Crystal	Space group	System	Method	Remark	Result	expt.
(100) FeRu$_{3}$Sc$_{4}$ surface	I4/mmm	8.9-Å-thick slab	r2SCAN	-	D(E) averaged from about 0.2 eV below to about 0.2 eV above E$_{F}$ 0.610 states/eV per atom; largest atomic spin magnetic moment 3.136 μ_B	-
Te$_{4}$V	P4/nbm	two-dimensional crystal, 1 layer thick	rVV10	-	D(E) averaged from about 0.2 eV below to about 0.2 eV above E$_{F}$ 0.225 states/eV per atom; largest atomic spin magnetic moment 1.432 μ_B	-
Ag$_{4}$CuIn	P4/mmm	neutral Va$_\text{Cu}$, 24 atoms per supercell	HSE06	-	D(E) averaged from about 0.4 eV below to about 0.4 eV above E$_{F}$ 0.267 states/eV per atom	-
(11-20) AlMnPt surface	P6$_{3}$/mmc	8.6-Å-thick slab	r2SCAN	-	D(E) averaged from about 0.2 eV below to about 0.2 eV above E$_{F}$ 0.455 states/eV per atom; near-E$_{F}$ spin polarization -22.60 %; largest atomic spin magnetic moment 3.991 μ_B	-
CaNRh	P4/mmm	Cl$_\text{N}$, on 1 of 8 sublattice sites	MS0	-	D(E) averaged from about 0.4 eV below to about 0.4 eV above E$_{F}$ 0.401 states/eV per atom	-
ZnTe	F-43m	Cr substituting for Zn, 1 in 16	PBEsol+DMFT	-	largest lasting magnetic moment of any d shell in the paramagnetic regime 4.294 μ_B; largest instantaneous d-shell moment m$_{inst}$ 4.377 μ_B	-
(010) AlAs$_{2}$Ga$_{2}$N surface	Cm	7.5-Å-thick slab	mBEEF	-	E$_{vac}$ − E$_{VBM}$ 5.60 eV	-
Hf5PtZn4	P4/mmm	(101) surface, 6.5 Å film	HSE06	-	work function Φ 4.02 eV	-
B4P3As	P3m1	(11-20) surface, 8.1 Å film	rSCAN	-	E$_{vac}$ − E$_{VBM}$ 5.78 eV	-
cadmium(II) oxide	P6$_{3}$/mmc	-	sX-LDA	-	theoretical E$_{g}$^dir 1.276 eV	CdO (Fm-3m): smallest direct gap = 2.22 eV (polycrystal, optical, degenerate n-type, annealed at 800 C, Burstein shifted, photocurrent spectroscopy)
(100) TeZr$_{2}$ surface	C2/m	7.6-Å-thick slab	LDA	-	work function Φ 4.26 eV	-
F$_{3}$LiNa$_{2}$O$_{3}$W	R3	-	PET-MAD-S 1.6 (machine-learned potential)	doubtful: the cell and its end members may not have kept one structure	energy of mixing ΔE$_{mix}$ (reference states: Na$_{3}$WO$_{3}$F$_{3}$ and Li$_{3}$WO$_{3}$F$_{3}$, both in space group R3) 7.600 meV/atom	-
MgSiTe4Tl2	I-42m	(100) surface, 8.3 Å thick film	HSE06	-	average nearest-neighbour interatomic distance 2.786 Å; slab thickness between the outermost nuclei 7.158 Å; closest atom–atom distance 2.503 Å	-
BaScCuSe3	P21/m	(010) surface, 8.0 Å film	HSE06	-	electron affinity (EA) 2.74 eV	-
Ba2LaRuS2O4	I4/mmm	-	r2SCAN	not the ground state	largest atomic spin magnetic moment 1.693 μ_B	-
RhCo4	P-6m2	Zn substituting for Co (site 4 of 5), 12.5% Zn	LDA	-	D(E) averaged from about 0.4 eV below to about 0.4 eV above E$_{F}$ 1.138 states/eV per atom; near-E$_{F}$ spin polarization -20.90 %; total spin magnetic moment of the cell 12 μ_B; largest atomic spin magnetic moment 1.740 μ_B	-
(010) MgSc$_{5}$Se$_{6}$ surface	C2/m	17.2-Å-thick slab	PBEsol	-	E$_{surf}$ 0.93 J m-2	-
CdCu$_{2}$S$_{2}$Se$_{2}$Sn	C2	Pb$_\text{Sn}$, on 1 of 4 sublattice sites	r2SCAN	-	lattice parameter along the a axis 12.58 Å; unit-cell parameter b 5.726 Å; c-axis length 5.737 Å; average nearest-neighbor distance at the 4-coordinate dopant site 2.645 Å; per-atom volume change ΔV/V$_{0}$ 1.057 %	-
Hf$_{3}$O	P6$_{3}$22	N$_\text{O}$, on 1 of 6 sublattice sites	HSE06	-	D(E) averaged from about 0.4 eV below to about 0.4 eV above E$_{F}$ 0.405 states/eV per atom	-
Cu$_{8}$Mg$_{3}$Y	Cm	Mn$_\text{Cu}$ (site 1 of 4), on 1 of 24 sublattice sites	r2SCAN	-	lattice parameter along the a axis 8.653 Å; unit-cell parameter b 4.988 Å; c-axis length 8.745 Å; average nearest-neighbor distance at the 6-coordinate dopant site 2.563 Å; per-atom volume change ΔV/V$_{0}$ 0.987 %	-
AgMnSnTe$_{3}$	-	(001)-oriented film, approximately 9 Å thick, indexed in the unit cell of the ordered structure	PBEsol	-	net spin moment 0.67 μB per atom	-
NbRu$_{3}$Ti$_{2}$	P4/mmm	-	PBEsol	-	atomic volume 14.5 Å³/atom	-
(010) Au$_{4}$Ga$_{2}$Y$_{3}$ surface	C2/m	9.0-Å-thick slab	HSE12s	-	work function Φ 4.00 eV	-
CaNiO3	I4/mcm	(100) surface, 7.6 Å film	PBEsol+DMFT	-	largest lasting magnetic moment of any d shell in the paramagnetic regime 0.231 μ_B; largest instantaneous d-shell moment m$_{inst}$ 1.276 μ_B; m*/m$_{band}$ 1.245	-